According to CCSD(T)//ωB97X-D3(BJ), the CoF2 + H⁻ channel of DEA to gaseous CoHF2 (remark: not checked against measurements; spin-contaminated) has a thermochemical threshold energy at 0 K of 0.59 eV.